Au 3-atom cluster on α-cristobalite SiO₂(101) with 4.9 F per square nanometre, lowest-energy isomer identified, without surface reaction by r²SCAN+rVV10 (remark: this method missed its lab check) => energy gain per atom on clustering of isolated adatoms (positive if clustering is favorable) 1.25 eV, E_detach (one atom to an isolated adatom) 1.29 eV, energy per atom above the bulk-metal reference 2.21 eV, E_b = (E_slab + n E_atom − E_cluster/slab)/n 1.60 eV